Calculated properties

## BaF$_2$ (bulk) (space group Fm-3m), etch reaction BaF2(s) + 2 CO(g) → BaF2(CO)2(g)
RPBE//r²SCAN+rVV10 results
remark: only r2SCAN+rVV10 has a lab check's verdict
energy of the overall reaction per atom removed: 2.55 eV

## clean Ge(100)-p(2×2) with buckled dimers, Cl atom (bonded to Ge of the surface) of the adsorbed product of the step SiCl3* → SiCl2* + Cl* (earlier: Si2Cl6 dissociates at its bond to SiCl3; SiCl3 = trichlorosilyl), coverage = 0.78/nm2
r²SCAN+rVV10 results
remark: the product may have lower forms
length of the Cl-Ge bond to the substrate: 2.19 Å
Δz above the uppermost heavy atom of the adsorbate-free surface: 1.6 Å

## bare Ru(10-10), ordered monolayer of the amine C4H11N (R-NH2 → RNH2*, R = butyl), 4.36 molecules per nm², 1 per cell
rev-vdW-DF2 results
remark: this kind of calculation missed its lab check; such tilts were far too large
tail tilt angle θ from the surface normal: 50 degrees

## amorphous phase of La$_2$Si$_2$O$_7$, reaction Si-O + CH3OH → Si-OCH3 + H-O of one molecule with one Si-O bond, single site picked for low TS energy, d(Si–O) = 1.62 Å, attacked Si coordination 4 O, leaving O coordination 1 Si + 2 La, angles to the bond at that O = 85°, 125°
transition-state theory on r²SCAN+rVV10 results
remark: not checked against measurements; a learned potential made the glass; other bonds change too; includes the molecule's move from another atom, where it may react more easily; rough, as the saddle's unstable mode wasn't resolved; no tunnelling or back reaction
log10 of the pre-exponential factor in s⁻¹ at 25 °C, including the zero-point contribution: 13.0
log10 of the pre-exponential factor in s⁻¹ at 400 °C, including the zero-point contribution: 12.8
log10 of the pre-exponential factor in s⁻¹ at 900 °C, including the zero-point contribution: 12.8

## amorphous In-Ga oxide (In:Ga = 1:1), In atom (bonded to 6 O at 2.10 to 2.37 Å), defect-free, quenched sample 6
r2SCAN meta-GGA results
remark: such values missed their lab check, which had only other elements; a learned potential made the glass
QCC C_Q for In-115: -189 MHz
electric field gradient asymmetry parameter: 0.35

## uncharged 180° domain wall in the SnS-prototype PbGeS$_2$ monolayer with germanium and sulfur above and lead and sulfur below, started on a row with an upper metal, two walls per 10 cells
GGA-PBEsol results
remark: not checked against measurements; the wall may be at a saddle, and functionals differ widely
DW energy E$_{DW}$ (negative if the striped state is preferred): 46.58 meV/Å
w$_{DW}$ from the steepest inter-row gradient: 5.9 Å
maximum polar displacement within a domain as a fraction of the single-domain value: 1.14

## Zn-Hf co-doped wurtzite AlN with 8.33% Zn and 8.33% Hf on the cation sites, biaxially strained (+2%) (0001) film, single Al$_{40}$Zn$_4$Hf$_4$N$_{48}$ SQS, coherent polarization reversal through the layered hexagonal phase
r²SCAN+rVV10 results
average volume per cation in the transition-state structure: 19.87 Å3
(c/a)_TS: 1.369
computed bandgap (at the transition state): 2.57 eV

## a-In–Ga–Zn–O with cation ratio In:Ga:Zn = 4:1:1, O atom (neighbours Ga at 1.81 Å (which has 3 O), In at 2.12 Å (6 O), In at 2.25 Å (5 O); 3.59 Å from the defect) at an O vacancy (charge +1; the missing O was bonded to 2 In, 1 Ga and 1 Zn; nearest metals Zn at 1.9 Å, Ga at 2.0 Å, In at 2.5 Å, In at 2.7 Å and Ga at 3.2 Å)
LAK on r²SCAN geometries results
remark: a learned potential made the glass; the structure isn't a minimum in HSE06; this form is never the stable one in HSE06
integrated s spin density within the atom's PAW sphere: 0.004 electrons
p contribution to the atom's net spin in its projector augmented-wave (PAW) sphere: 0.081 electrons

## Si(100)-(2×1) with the dangling bond of each dimer atom saturated by H, band of the O-C stretch of CH3 bonded to O (mixed with the Si-O stretch of O bonded to C and Si; 2 modes per cell) at the reacting site after the step Si-H* + SiPh(OMe)3 → Si-SiPh(OMe)2* + MeOH, in-plane cell area of 1.2 nm²
GGA-PBEsol results
remark: not checked against measurements; the product may have lower forms
absolute IR intensity A per cell (E-field perpendicular to the surface): 34 km/mol

## cubic Sc2O3 (space group Ia-3), N on O's site next to a vacancy of O, in its lowest form at each charge
DD-r²SCAN results
remark: not checked against measurements
relaxation volume for q = +1, E$_F$ at the VBM: 3.6 Å3
relaxation volume (charge state +1, electron reservoir at the CBM): 5.0 Å3
minimum dE_f/dε over defect orientations for biaxial tensile strain in the (001) plane, q = +1, E$_F$ at the VBM: -67 meV/%
upper bound over defect orientations of the formation energy change per unit tensile biaxial strain in the (001) plane, charge +1, Fermi level at VBM: -13 meV/%
lowest slope of formation energy vs. tensile strain among defect orientations, uniaxial stress along [110], charge +1, Fermi level at the valence band maximum: -46 meV/%
strain coefficient of the formation energy (tension positive) for uniaxial loading along [110] with free lateral relaxation, most positive over orientations, charge +1, Fermi level at E$_V$: 36 meV/%

## the aqueous cleavage of the Si-Si bond of SiH2(SiH3)-SiH3 (a cluster model of silicon) by HF, 4 further explicit waters, etchant at 1 mol/L, direct path with no adduct
DLPNO-CCSD(T)/CBS//B3LYP-D4 plus ωB97M-V/SMD solvation results
remark: this method missed its lab check; the change with temperature is unreliable
log10(k$_{Eyring}$/s⁻¹) per bond at 80 °C with 1 mol/L etchant: -6.5

## antiparallel bilayer of CdI2-type ZnBr2 on SnS2 in AbC CbA stacking, stacking sequence read from the bottom up, capital letters denote anions, lattice-matched by strain
rev-vdW-DF2 results
remark: not checked against measurements; sensitive to the choice of valence shells
ΔE vs. AbC AcB stacking: 63.75 meV per unit cell
vdW gap d$_{vdW}$ (atomic plane to atomic plane): 3.754 Å

## α-GaN, Fe$_{Ga}$-F$_{i}$ associate, charge -1, spin 5/2, about Cs symmetry, nucleus: N with 3 Ga at 1.94 to 1.95 Å and 1 Fe at 1.98 Å, 1.98 Å from the atom with the most spin
HSE06 hybrid DFT results
l = 1 component of the spin population in the atom's PAW sphere: 0.074 electrons

## a-In–Ga–Zn–O with cation ratio In:Ga:Zn = 2:3:1, O atom (bonded to 2 In and 1 Ga; 2.60 Å from the defect) at an O vacancy holding one H (charge -1; as H on metal; the missing O was bonded to 1 In and 2 Ga; nearest metals In at 1.8 Å, Ga at 1.8 Å, Ga at 2.4 Å, Zn at 2.8 Å and In at 2.9 Å)
HSE06 on r²SCAN geometries results
remark: such values missed their lab check; a learned potential made the glass; metals trap two of the electrons, and in HSE06 such forms are almost never as stable as charge +1
C_Q(¹⁷O): 5.34 MHz

## Nb (space group #229), La$_{Nb}$
optB86b-vdW on r²SCAN geometries results
remark: not checked against measurements
dissolution energy of La, referenced to bulk La: 1.70 eV

## amorphous InGaZnO4, Ga atom (with a share of the trapped electrons; neighbours O at 1.85, 1.85 and 2.03 Å; nearest metal Ga at 2.49 Å; 1.55 Å from the defect) at an O vacancy holding one H (charge -1; as H on metal; the missing O was bonded to 2 Ga and 1 Zn; nearest metals Ga at 1.5 Å, Ga at 1.5 Å, Zn at 2.0 Å, Zn at 3.8 Å and In at 3.8 Å)
HSE06 ΔSCF on r²SCAN geometries results
remark: not checked against measurements; a learned potential made the glass; metals trap two of the electrons, and in HSE06 such forms are almost never as stable as charge +1; without the cell's charged background, about 0.2 eV higher per unit of positive charge
Ga 2p core-level shift (CLS) from the mean Ga binding energy in the pristine film: -0.56 eV

## amorphous In-Zn oxide (In:Zn = 1:3), O atom (bonded to 1 In and 3 Zn; 3.12 Å from the defect) at an O vacancy with one H 2.1 Å away (charge -1; as H on metal; the missing O was bonded to 2 In and 2 Zn; the metals nearest to the vacant site are Zn at 1.7 Å, In at 2.0 Å, Zn at 2.3 Å, In at 2.6 Å and Zn at 2.6 Å)
r2SCAN meta-GGA results
remark: not checked against measurements; a learned potential made the glass; it may ionize in a larger cell; metals trap two of the electrons, and in HSE06 such forms are almost never as stable as charge +1; without the cell's charged background, about 0.2 eV higher per unit of positive charge; with the core hole its sign may differ
initial-state O 1s binding energy relative to the average for oxygen in the defect-free film: -0.40 eV
O 1s BE shift (initial state only, same atom, defective minus pristine): 0.13 eV

## WCl$_5$/θ-TaN(0001), bare Ta termination, molecularly adsorbed at 1.12 per nm²
vdW-DF2 results
remark: the same calculation in r2SCAN+rVV10 missed its lab check; partly dissociated, with a bond stretched by over 18%; the surface is metastable, as it has a lower form; at best metastable, as a reacted form is lower in r2SCAN+rVV10
binding energy to the surface (negative if bound): -4.78 eV

## hydroxylated alpha-Al$_2$O$_3$ (0001) carrying 15.3 × 10¹⁴ bridging OH/cm², band of the antisymmetric Si-C stretch of CH3 bonded to Si (mixed with the Al-O stretch of OH bonded to two Al; rock of CH3 bonded to Si; 2 modes per cell) at the reacting site before the step O-SiMe3* + AlMe3 → O-AlMe2* + SiMe4 (earlier: SiMe3(NMe2) binds at O-H and loses NMe2 as HNMe2), in-plane cell area of 1.4 nm²
GGA-PBEsol results
remark: not checked against measurements; rough, from few k-points
sum of the two in-plane components of the infrared intensity per cell: 53 km/mol

## amorphous Ga-Zn-O with Ga:Zn = 1:1, O atom (neighbours Ga at 1.80 Å (which has 4 O), Ga at 1.88 Å (4 O), Zn at 1.95 Å (5 O)), defect-free quenched configuration #4, spectral broadening 1 eV, measured ZnO peak used as the energy calibration standard
r²SCAN with a full core hole results
remark: not checked against measurements; a learned potential made the glass
O K-edge XAS peak cross-section (1st of 4 peaks): 1.16 Mb
O K-edge absorption cross section at the 2nd of 4 peaks: 1.03 Mb
σ$_{peak}$ (O K-edge XAS, peak 3 of 4): 0.77 Mb
O K-edge XAS intensity at the top of peak 4 of 4 (as a cross section): 0.51 Mb

## α-quartz SiO2 (space group P3221), F on O's site next to Zr on Si's site, charge 0, spin 1/2, about C1 symmetry, nucleus: Zr with 3 O at 1.92 to 1.95 Å and 1 F at 2.24 Å, part of the defect and with the most spin
r²SCAN on HSE06 geometries results
remark: hardly checked against measurements for such a metal; this charge is never the stable one; much of the isotropic part may be the PAW potential's error; the isotropic part is numerically unsure by about 3 MHz; the orbital term is left out, and may be large; the isotropic part lacks core polarization; in a test radical the isotropic part was over 25% off the all-electron value
⁹¹Zr Fermi contact term A$_{iso}$: -322 MHz

## zinc-blende ZnS(110) surface with one H$_2$S for every top-layer Zn, a third of them dissociated into SH and H, Cl atom (bonded to Zn of the surface; accepting 2 H bonds from S) of reacted HCl (split into Cl (on Zn) and H (on S)), coverage = 0.82/nm2
HSE06 ΔSCF on r²SCAN+rVV10 geometries results
remark: not checked against measurements; the surface is metastable, as it has a lower form; other products may be lower
ΔBE(Cl 2p3/2) vs. Cl bonded to H in HCl(g): -4.59 eV

## Ni(111) with 1.2 Br per nm² on its terrace, etch step *NiBr + *Br → NiBr2(g) (the Ni is an adatom, and takes Br from the terrace), 0.83 nm² cell
r²SCAN+rVV10 results
remark: not checked against measurements; the open-shell product is less sure
ΔE$_{rxn}$ (to separated products): 3.39 eV
product desorption energy: 3.49 eV

## amorphous Si$_2$N$_2$O with 1.7 × 10¹⁴ NH$_2$/cm², 3.4 × 10¹⁴ OH/cm² and 3.4 × 10¹⁴ NH/cm², etch step (*O)2Si(OH)2 + H2O(g) → (*O)Si(OH)3 + *OH (H2O breaking the Si-O back bond, with a neighbouring group of the surface as the proton's relay; once the site has reacted with 1 H2O), Si center with Si-O distances of 1.60, 1.63, 1.63 and 1.63 Å before reaction, 1.63 Å bond cleaved, 1.18 nm² simulation cell
transition-state theory on HSE06-D3(BJ)//r²SCAN+rVV10 results
remark: r2SCAN+rVV10 missed its lab check on barriers; its edge-sharing tetrahedra may be unusually reactive; one patch of a glass that a learned potential made; one site of one small amorphous model; the surface is metastable, as it has a lower form
log10 reaction rate (s⁻¹ per free site, from gas, 1 Torr, 250 °C): -1.9
log10 reaction rate (s⁻¹ per free site, from gas, 1 Torr, 600 °C): -0.3
common logarithm of the rate coefficient in s⁻¹ for crossing the barrier from the adsorbed state at 25 °C: -5.2
common logarithm of the rate coefficient in s⁻¹ for crossing the barrier from the adsorbed state at 250 °C: 2.5
common logarithm of the rate coefficient in s⁻¹ for crossing the barrier from the adsorbed state at 600 °C: 6.7

## shorted ZrO$_2$-based FeCAP (Pca21 phase, (001) orientation) with CoSi$_2$(001) electrodes terminated by cobalt, 8 cation planes thick, fluorite-type CoSi2 strained to fit the film, abrupt single-domain model, polarization counted from cubic fluorite, polarized from bottom to top, with one O moved from the film's outermost layer into the electrode at the top interface, one per 53 Å², neutral cell, planes counted from the interface that the polarization points away from
r²SCAN+rVV10 results
remark: not checked against measurements
defect-induced Δ(E$_{band}$ − E$_F$) in cation plane 1: -0.06 eV
defect-induced Δ(E$_{band}$ − E$_F$) in cation plane 2: -0.09 eV
defect-induced Δ(E$_{band}$ − E$_F$) in cation plane 3: -0.12 eV
defect-induced Δ(E$_{band}$ − E$_F$) in cation plane 4: -0.16 eV
defect-induced Δ(E$_{band}$ − E$_F$) in cation plane 5: -0.19 eV
defect-induced Δ(E$_{band}$ − E$_F$) in cation plane 6: -0.20 eV

## (0001)-oriented β-Si$_3$N$_4$ with surface concentrations of 6.0 × 10¹⁴ NH$_2$/cm² and 6.0 × 10¹⁴ NH/cm², C atom (in a molecule with no bond to the surface; bonded to 3 C and Ru; one of 2 alike) of intact adsorbed Ru(EtCp)2, coverage = 0.67/nm2
r²SCAN ΔSCF on r²SCAN+rVV10 geometries results
remark: its lab check passed, but had no case like this
C 1s BE (vs. E$_{vac}$ of the adsorbate-free surface, one-point calibration to experiment): 289.10 eV

## reaction tmm* → CH2C(CH)CH2* + H* on Al/Ru-terminated RuAl(110), tmm: trimethylenemethane
RPBE//rev-vdW-DF2 results
remark: not checked against measurements
ΔE$_r$ (each adsorbed species calculated separately): 0.11 eV

## HfZrO4 (space group Pc), Co on Hf's site, polar orthorhombic phase, Hf and Zr in alternate (001) planes, charge +1, spin 1, about C1 symmetry, nucleus: Co with 6 O at 1.85 to 1.95 Å, part of the defect and with the most spin
DD-PBE0 on HSE06 geometries results
remark: transition-metal guests' couplings missed their lab check; a lower, rearranged state exists; the ground state is unsure; the orbital term is left out, and may be large
A$_{iso}$(⁵⁹Co): -79.5 MHz
⁵⁹Co dipolar hyperfine term A$_{dip}$ (A$_∥$ = A$_{iso}$ + 2A_dip): -69.7 MHz

## W (space group #229), O atom adsorption on the (110) surface, O adsorbed at the step of unreconstructed vicinal (5 4 -1), binding to 1 W on the terrace and 2 at the foot of the step, 11.6 Å wide terraces, one O every 8.2 Å along the [1-11] step direction
GGA-PBEsol results
vertical distance above the unrelaxed step edge: -0.95 Å
in-plane offset Δx from the unrelaxed step edge in the step-down direction: 2.31 Å
closest O-W contact: 2.04 Å

## rutile SnO2 (space group P42/mnm), Sc on Sn's site, net spin 1 μB at charge 0 and 0 μB at charge -1
HSE06 hybrid DFT results
acceptor ionization energy (0/-): 0.58 eV
(0/-) defect level below the bottom of the conduction band: 2.28 eV

## Si-Si bond cleavage in SiH(SiH$_3$)F-SiH$_3$ (a cluster model of silicon) by NH$_2$O⁻ in aqueous solution, microsolvated by 3 extra waters, 1 mol/L etchant, associative route
ωB97M-V/C-PCM//B3LYP-D4 results
remark: this method missed its lab check
effective activation Gibbs energy at 25 °C (maximum rise above the lowest preceding minimum, reactants included): 50.0 kJ/mol
log10(k$_{Eyring}$/s⁻¹) per bond at 25 °C with 1 mol/L etchant: 4.0

## substitutional La at the Si site near the interface between SiO$_2$ and the polar faces of 4H-SiC, 0.9 Å into the 4H-SiC from interface 2, the C face, (000-1), of 4H-SiC against SiO2, at a site bonded to 4 C, Fermi level at the VBM of 4H-SiC, against double hcp La and Si
r2SCAN meta-GGA results
remark: one site in one model; includes a wider rearrangement of the stack; not checked against measurements
E$_f$ (q = +1): 4.01 eV
E$_f$ (q = 0): 4.57 eV
E$_f$ (q = -1): 6.13 eV